Relaxed structures from a DFT study of an ordered monolayer of the alkyne C6H10 (R-C≡CH → RCC* + ½ H2, R = butyl) on bare Au(111)

They can include metastable forms, forms that only their symmetry keeps from distorting, and reference structures, such as a clean host or a free molecule. Many lattices were held, and may come from another functional. Learned potentials proposed many of the starting structures, and made any amorphous part.

A slab (20 Au, 12 C and 18 H atoms), relaxed in rev-vdW-DF2 with the first 10 atoms held:
50
Lattice="-1.4497 7.5328 0 -4.3491 -2.5109 0 0 0 36" pbc="T T F"
Au -4.349 -0.837 1
Au -1.45 -0.837 1
Au -2.899 1.674 1
Au -4.349 4.185 1
Au -1.45 4.185 1
Au -2.899 -1.674 3.367
Au -4.349 0.837 3.367
Au -1.45 0.837 3.367
Au -2.899 3.348 3.367
Au -1.45 5.859 3.367
Au -4.273 2.49 5.745
Au -2.842 5.006 5.703
Au -2.845 -0.03 5.757
Au -1.414 2.465 5.799
Au -5.74 5.008 5.784
Au -1.293 4.16 8.061
Au -4.213 -0.938 8.165
Au -4.213 4.109 8.196
Au -2.72 6.668 8.158
Au -2.707 1.674 8.272
C -2.832 4.987 9.61
C -3.448 0.625 9.868
C -3.945 -0.234 10.62
C -2.509 4.894 10.807
H -4.141 -2.169 11.399
C -4.465 -1.135 11.641
H -1.224 1.361 11.585
H -1.054 4.458 12.241
C -2.112 4.783 12.194
H -2.877 2.797 12.63
H -2.148 5.788 12.662
H -4.051 4.096 12.875
C -2.991 3.825 13.023
H -2.904 -0.865 13.125
C -4.003 -0.76 13.063
H -4.218 0.31 13.243
H -1.566 7.369 13.949
C -0.325 0.904 14.144
H -1.422 1.017 14.061
C -2.64 3.879 14.509
H -1.574 3.624 14.641
H -2.746 4.922 14.864
H -3.394 1.907 15.049
H -4.569 3.221 15.285
C -3.502 2.957 15.367
C -4.221 -1.255 15.56
H -3.13 -1.369 15.668
H -4.471 -0.212 15.814
H -0.352 0.608 16.31
H -3.223 3.014 16.431

A slab (20 Au, 12 C and 18 H atoms), relaxed in rev-vdW-DF2 with the first 10 atoms held:
50
Lattice="-1.4497 7.5328 0 -4.3491 -2.5109 0 0 0 36" pbc="T T F"
Au -4.349 -0.837 1
Au -1.45 -0.837 1
Au -2.899 1.674 1
Au -4.349 4.185 1
Au -1.45 4.185 1
Au -2.899 -1.674 3.367
Au -4.349 0.837 3.367
Au -1.45 0.837 3.367
Au -2.899 3.348 3.367
Au -1.45 5.859 3.367
Au -2.86 -0.005 5.704
Au -1.403 2.529 5.745
Au -4.347 2.507 5.796
Au -5.757 5.024 5.787
Au -2.868 5.028 5.758
Au -2.805 1.746 8.05
Au -4.303 -0.766 8.195
Au -1.348 -0.747 8.171
Au -4.332 4.269 8.171
Au -1.323 4.275 8.264
C -2.882 0.014 9.614
C -2.577 4.174 9.877
C -3.569 4.186 10.629
C -2.777 0.351 10.807
H -5.32 5.028 11.409
H -5.19 3.276 11.616
C -4.604 4.217 11.656
C -2.634 0.77 12.185
H -2.36 1.844 12.206
H -1.783 0.225 12.643
H -4.716 1.164 12.664
H -4.22 -0.513 12.915
C -3.892 0.533 13.045
C -4.027 4.435 13.068
H -3.54 5.427 13.108
H -3.226 3.695 13.25
H -0.081 0.049 13.982
H -1.223 5.849 14.107
C -5.083 4.328 14.169
C -3.629 0.818 14.524
H -3.286 1.86 14.638
H -2.789 0.185 14.867
H -1.346 3.719 15.102
C -4.847 0.575 15.412
H -0.83 2.036 15.354
C -4.513 4.539 15.571
H -4.008 5.516 15.652
H -3.772 3.763 15.824
H -5.301 4.506 16.339
H -4.631 0.8 16.468

A slab (20 Au, 12 C and 18 H atoms), relaxed in rev-vdW-DF2 with the first 10 atoms held:
50
Lattice="-1.4497 7.5328 0 -4.3491 -2.5109 0 0 0 36" pbc="T T F"
Au -4.349 -0.837 1
Au -1.45 -0.837 1
Au -2.899 1.674 1
Au -4.349 4.185 1
Au -1.45 4.185 1
Au -2.899 -1.674 3.367
Au -4.349 0.837 3.367
Au -1.45 0.837 3.367
Au -2.899 3.348 3.367
Au -1.45 5.859 3.367
Au -1.409 2.499 5.704
Au -2.864 -0.004 5.75
Au -4.297 2.519 5.765
Au -5.75 4.983 5.79
Au -2.901 5.027 5.794
Au -4.246 -0.764 8.093
Au -1.406 4.169 8.086
Au -2.903 1.717 8.151
Au -2.851 6.584 8.224
Au -4.317 4.16 8.268
C -1.407 0.852 9.452
C -4.163 3.934 10.264
C -1.26 0.963 10.687
C -4.047 3.786 11.477
C -1.124 1.033 12.118
H -0.149 0.589 12.399
H -1.091 2.096 12.432
H -2.279 -0.751 12.518
H -3.231 0.74 12.515
C -2.271 0.304 12.846
C -3.935 3.659 12.927
H -5.11 1.861 13.241
H -2.982 3.162 13.192
H -1.704 5.856 13.281
H -3.863 4.668 13.38
C -5.094 2.904 13.605
C -2.138 0.401 14.365
H -1.168 -0.024 14.678
H -2.106 1.467 14.658
H -4.251 0.125 14.821
H -3.303 -1.373 14.857
C -3.275 -0.299 15.103
C -4.98 2.938 15.131
H -4.008 2.51 15.436
H -4.957 3.991 15.469
H -1.795 3.653 15.568
H -2.74 5.154 15.608
C -1.76 4.717 15.853
H -3.171 -0.208 16.196
H -1.635 4.765 16.946

A slab (12 Au, 6 C and 9 H atoms), relaxed in rev-vdW-DF2 with the first 6 atoms held:
27
Lattice="0 5.0219 0 -4.3491 -2.5109 0 0 0 36" pbc="T T F"
Au -1.45 -0.837 1
Au -2.899 1.674 1
Au 0 1.674 1
Au -2.899 -1.674 3.367
Au -1.45 0.837 3.367
Au 0 3.348 3.367
Au -1.443 2.509 5.731
Au -2.923 -0.014 5.79
Au -4.322 2.503 5.752
Au -1.399 4.126 8.085
Au -2.903 1.727 8.17
Au -4.226 -0.781 8.257
C -1.273 0.986 9.632
C -1.682 0.455 10.683
H -3.1 -0.8 11.558
H -0.93 3.025 11.721
C -2.188 -0.239 11.851
C -1.162 3.808 12.464
H -2.508 0.493 12.617
H -0.22 4.354 12.656
H -2.619 2.646 13.554
H -0.386 1.425 13.712
C -1.675 3.184 13.762
C -0.669 2.233 14.405
H -1.935 -1.036 14.477
H -4.094 0.256 14.684
H -1.074 1.769 15.319

A slab (12 Au, 6 C and 9 H atoms), relaxed in rev-vdW-DF2 with the first 6 atoms held:
27
Lattice="0 5.0219 0 -4.3491 -2.5109 0 0 0 36" pbc="T T F"
Au -1.45 -0.837 1
Au -2.899 1.674 1
Au 0 1.674 1
Au -2.899 -1.674 3.367
Au -1.45 0.837 3.367
Au 0 3.348 3.367
Au -2.908 0.022 5.748
Au -0.006 0.002 5.733
Au -1.427 2.493 5.792
Au -1.437 -0.773 8.091
Au -2.951 1.635 8.161
Au -0.118 1.742 8.255
C -3.132 -1.596 9.635
C -2.47 3.285 10.681
H -0.677 2.623 11.517
H -0.682 0.08 11.741
C -1.604 3.144 11.837
C -1.24 -0.525 12.478
H -2.081 2.492 12.592
H -2.171 0.028 12.702
H -3.838 1.27 13.518
H -3.897 -1.211 13.754
C -0.423 4.323 13.758
C -0.092 0.628 14.437
H -0.976 3.675 14.462
H -1.011 1.151 14.75
H -3.819 -2.029 15.335

A slab (12 Au, 6 C and 9 H atoms), relaxed in rev-vdW-DF2 with the first 6 atoms held:
27
Lattice="0 5.0219 0 -4.3491 -2.5109 0 0 0 36" pbc="T T F"
Au -1.45 -0.837 1
Au -2.899 1.674 1
Au 0 1.674 1
Au -2.899 -1.674 3.367
Au -1.45 0.837 3.367
Au 0 3.348 3.367
Au -2.903 0.012 5.715
Au -4.327 -2.497 5.772
Au -1.462 2.501 5.777
Au -1.412 4.18 8.083
Au -0.01 1.669 8.173
Au -2.875 1.743 8.28
C -2.968 0.201 9.701
C -2.717 -0.422 10.748
H -2.329 2.742 11.611
H -0.215 4.033 11.782
C -2.364 -1.212 11.912
C -1.01 4.214 12.526
H -3.158 -1.133 12.679
H -1.018 0.28 12.724
H -0.719 2.369 13.609
H -2.905 1.194 13.773
C -0.722 3.454 13.82
C -3.748 1.346 14.466
H -1.548 3.621 14.535
H -3.756 2.412 14.748
H -3.545 0.762 15.379

A slab (28 Au, 12 C and 18 H atoms), relaxed in rev-vdW-DF2 with the first 14 atoms held:
58
Lattice="-7.2484 2.5109 0 -5.7987 -5.0219 0 0 0 36" pbc="T T F"
Au -8.698 -3.348 1
Au -5.799 -3.348 1
Au -10.148 -0.837 1
Au -7.248 -0.837 1
Au -4.349 -0.837 1
Au -1.45 -0.837 1
Au -5.799 1.674 1
Au -7.248 -4.185 3.367
Au -11.598 -1.674 3.367
Au -8.698 -1.674 3.367
Au -5.799 -1.674 3.367
Au -2.899 -1.674 3.367
Au -7.248 0.837 3.367
Au -4.349 0.837 3.367
Au -7.223 -2.534 5.727
Au -4.355 -2.541 5.741
Au -10.191 -2.534 5.772
Au -2.89 -0.073 5.759
Au -8.694 -0.035 5.753
Au -5.777 -0.009 5.77
Au -7.255 2.481 5.764
Au -8.711 -3.394 8.089
Au -7.264 -0.984 8.099
Au -5.824 -3.399 8.194
Au -10.115 -0.897 8.164
Au -4.31 -0.829 8.221
Au -1.472 -0.796 8.227
Au -5.713 1.648 8.315
C -4.289 -2.516 9.624
C -7.215 0.831 9.597
C -7.447 0.211 10.658
H -9.175 -1.879 10.823
C -4.359 -2.61 10.865
H -7.527 -2.504 10.889
C -8.297 -1.983 11.488
H -4.272 0.895 11.641
H -2.624 0.258 11.72
C -7.776 -0.571 11.837
H -6.069 -4.274 12.205
C -4.487 -2.792 12.296
H -11.697 -2.452 12.273
C -3.385 0.814 12.295
H -8.534 -0.029 12.437
H -6.881 -0.653 12.488
C -5.082 -4.16 12.688
C -8.671 -2.825 12.705
H -5.12 -1.984 12.717
H -3.497 -2.671 12.782
H -3.66 0.209 13.176
H -9.442 -2.3 13.3
H -7.794 -2.931 13.372
C -5.208 -4.305 14.204
H -1.034 -0.735 14.186
H -6.66 1.049 14.28
H -5.819 -3.472 14.601
C -7.277 1.895 14.623
H -11.458 -1.687 14.667
H -7.373 1.82 15.717

A slab (28 Au, 12 C and 18 H atoms), relaxed in rev-vdW-DF2 with the first 14 atoms held:
58
Lattice="-2.8994 10.0437 0 -4.3491 -2.5109 0 0 0 36" pbc="T T F"
Au -4.349 -0.837 1
Au -1.45 -0.837 1
Au -2.899 1.674 1
Au -4.349 4.185 1
Au -1.45 4.185 1
Au -5.799 6.696 1
Au -2.899 6.696 1
Au -2.899 -1.674 3.367
Au -4.349 0.837 3.367
Au -1.45 0.837 3.367
Au -5.799 3.348 3.367
Au -2.899 3.348 3.367
Au -4.349 5.859 3.367
Au -2.899 8.37 3.367
Au -1.449 2.546 5.732
Au -4.339 7.54 5.738
Au -7.208 7.553 5.741
Au -2.881 0.061 5.756
Au -4.322 2.521 5.779
Au -5.805 5.028 5.842
Au -2.887 5.06 5.753
Au -4.291 -0.73 8.142
Au -1.421 -0.696 8.104
Au -4.354 4.247 8.131
Au -1.342 4.262 8.136
Au -2.815 6.826 8.245
Au -5.842 6.864 8.166
Au -2.813 1.653 8.384
C -2.78 3.436 9.585
C -4.117 6.8 9.827
C -5.102 6.775 10.591
C -3.012 3.784 10.761
H -4.459 -1.611 10.895
H -2.184 -0.672 11.117
H -4.106 0.922 11.442
H -2.539 8.561 11.443
C -6.114 6.817 11.641
C -3.859 -1.838 11.798
C -2.826 -0.74 12.015
H -2.393 6.178 12.008
C -3.337 4.229 12.099
H -4.369 4.628 12.086
C -3.459 0.618 12.284
H -2.685 1.391 12.402
H -5.626 6.544 12.598
H -0.213 0.634 12.651
H -5.704 2.384 12.661
C -2.383 5.296 12.672
H -3.352 3.359 12.783
H -2.161 -1.023 12.856
H -4.073 0.598 13.202
C -2.782 5.679 14.098
H -3.798 6.116 14.089
H -6.102 5.088 14.194
H -2.851 4.761 14.711
H -5.145 3.718 14.804
C -6.16 4.143 14.757
H -2.12 6.899 15.785

A slab (28 Au, 12 C and 18 H atoms), relaxed in rev-vdW-DF2 with the first 14 atoms held:
58
Lattice="-7.2484 2.5109 0 -5.7987 -5.0219 0 0 0 36" pbc="T T F"
Au -8.698 -3.348 1
Au -5.799 -3.348 1
Au -10.148 -0.837 1
Au -7.248 -0.837 1
Au -4.349 -0.837 1
Au -1.45 -0.837 1
Au -5.799 1.674 1
Au -7.248 -4.185 3.367
Au -11.598 -1.674 3.367
Au -8.698 -1.674 3.367
Au -5.799 -1.674 3.367
Au -2.899 -1.674 3.367
Au -7.248 0.837 3.367
Au -4.349 0.837 3.367
Au -8.705 -0.045 5.737
Au -2.878 0.001 5.728
Au -7.233 2.487 5.747
Au -10.145 -2.555 5.77
Au -4.333 -2.575 5.764
Au -7.215 -2.534 5.761
Au -5.831 -0.005 5.777
Au -4.341 -0.86 8.097
Au -1.481 -0.89 8.07
Au -8.695 -3.46 8.184
Au -5.742 -3.341 8.248
Au -7.151 -0.871 8.21
Au -10.177 -0.807 8.223
Au -5.744 1.61 8.284
C -8.643 -1.689 9.565
C -7.162 2.465 9.661
C -0.539 -0.225 10.726
C -8.714 -1.783 10.808
H -2.892 -1.583 10.843
H -3.219 0.146 10.935
C -2.846 -0.713 11.523
H -5.26 -2.117 11.655
H -5.61 -0.384 11.722
C -1.369 -0.459 11.895
H -10.657 -3.165 12.19
C -8.879 -1.919 12.24
H -10.996 -1.437 12.254
C -5.197 -1.226 12.305
H -8.221 1.183 12.458
H -8.213 -2.722 12.616
H -1.296 0.403 12.589
C -10.332 -2.22 12.661
H -8.537 -0.992 12.744
C -3.751 -0.951 12.729
H -5.848 -1.392 13.18
H -3.365 -1.802 13.322
H -3.717 -0.074 13.403
C -10.468 -2.3 14.18
H -6.451 1.466 14.221
H -5.34 -4.321 14.287
H -9.786 -3.078 14.57
C -11.897 -2.596 14.633
H -10.127 -1.348 14.628
H -11.971 -2.651 15.729
